Simulation summary

When FePt6Ag (space group P4/mmm) is calculated with DFT (PBEsol) (remark: doubtful), the density of states N(E) averaged over approximately EF ± 0.2 eV is 0.897 states/eV per atom, the magnetocrystalline anisotropy energy (positive for an easy axis) is 0.189 meV/atom and the MCA energy density (+ easy axis, − easy plane) is 2.046 MJ/m³.

When AlB2-type NbB2 (space group P6/mmm) (+1.2% equibiaxial strain in (10-10)) is calculated with WC, the density of states N(E) averaged over approximately EF ± 0.2 eV is 0.366 states/eV per atom and the avg. Fermi velocity vF is 7.842 10⁵ m/s.

When Ni2CuAl6 (space group Immm) is calculated with DFT (PBEsol), the density of states N(E) averaged over approximately EF ± 0.2 eV is 0.383 states/eV per atom.

When Ta4Pd (space group I4/m) (at 2.5 gigapascals) is calculated with r²SCAN+SOC, the density of states N(E) averaged over approximately EF ± 0.2 eV is 0.840 states/eV per atom.

When Gd3S2F4 (space group I4/mmm) is calculated with r2SCAN meta-GGA (remark: doubtful: the run may have ended in a false, metastable or unconverged electronic or spin state), the density of states N(E) averaged over approximately EF ± 0.2 eV is 1.243 states/eV per atom, the spin polarization ratio near the Fermi energy is -94.04 % and the maximum atom-resolved spin moment is 6.923 μ_B.

We ran r2SCAN meta-GGA on YTiF6 (space group Fm-3m) ((110) biaxial strain, ε∥ = +1%, ε⊥ = 0) (remark: doubtful: the run may have ended in a false, metastable or unconverged electronic or spin state) and found that its density of states N(E) averaged over approximately EF ± 0.2 eV is 0.644 states/eV per atom, its spin polarization ratio near the Fermi energy is 100 %, its strain energy is -7.695 meV/atom and its direction-averaged in-plane stress σip (positive for tension) is 1.780 GPa.

When Hf5Os4Co (space group P4/mmm) (-3% equibiaxial strain in (001)) is calculated with HSE06 hybrid DFT, the density of states N(E) averaged over approximately EF ± 0.2 eV is 0.194 states/eV per atom and the maximum atom-resolved spin moment is 1.678 μ_B.

We ran MS1 on In3AuAl3Ge2 (space group P-62m) (+2.4% equibiaxial strain in (10-10)) and found that its density of states N(E) averaged over approximately EF ± 0.2 eV is 0.384 states/eV per atom.

When TiCoCu (space group I4mm) is calculated with r2SCAN meta-GGA, the density of states N(E) averaged over approximately EF ± 0.2 eV is 0.613 states/eV per atom, the avg. Fermi velocity vF is 2.675 10⁵ m/s, the spin polarization ratio near the Fermi energy is -45.25 % and the maximum atom-resolved spin moment is 1.270 μ_B.

We ran DFT-LDA on Sc3CoPt2 (space group P4/mmm) (-0.75% equibiaxial strain in (001)) and found that its density of states N(E) averaged over approximately EF ± 0.2 eV is 0.629 states/eV per atom.

We ran DFT (PBEsol) on NbPd2Au (space group R-3m) and found that its density of states N(E) averaged over approximately EF ± 0.2 eV is 0.729 states/eV per atom, its avg. Fermi velocity vF is 5.349 10⁵ m/s, its isotropic shear modulus μ (Hill approximation) is 50.96 GPa, its VRH Young's modulus is 140.2 GPa, its c11 is 258.9 GPa and its c12 is 169.6 GPa.

We ran MVS on Ba3Hg4Ge2 (space group C2/m) and found that its density of states N(E) averaged over approximately EF ± 0.2 eV is 0.430 states/eV per atom.